* TiGeO4 in Cm, no. 8: HSE06 computed Eg (direct) 4.523 eV
* LaLuSe3 in Pnma, no. 62: sX-LDA computed Eg (direct) 2.660 eV
* GeSb2Se4, sheet: r2SCAN computed Eg (direct) 0.535 eV
* In3Ga4SbAs6 in Cm, no. 8, +1% (001) biaxial strain: HSE06 computed Eg (direct) 0.269 eV